With ωB97X-D3(BJ), we obtain for the transition state of the gas-phase ligand exchange Rh(acac)3 + BH3 → RhH(acac)2 + BH2OC(CH3)(CHC(CH3)(O)) (singlet path, step 1 of 2; acac: acetylacetonate) a length of the Rh–O bond that is cleaved in the reaction of 2.05 Å, a Rh–O Mayer BO (bond cleaved in the reaction) of 0.58, a length of the B–H bond that is cleaved in the reaction of 1.23 Å, a B–H Mayer BO (bond cleaved in the reaction) of 0.82, a Rh–H distance (bond formed in the reaction) of 2.26 Å and a Rh–H Mayer BO (bond made in the reaction) of 0.16.